Computed values

B3LYP-D4/C-PCM with no outer waters run on aqueous [Ti(C6H4O2)(OH)3(H2O)]⁻, distorted octahedral, singlet, ligand bound by 2 phenolic O; ligand, in any protonation state: catecholate finished: shortest bond length from Ti to the ligand's phenolic O = 1.979 Å, longest bond length from Ti to the ligand's phenolic O = 2.016 Å, shortest Ti–OH bond length = 1.874 Å, largest Ti–O(hydroxido) bond distance = 1.886 Å, titanium–water bond length = 2.372 Å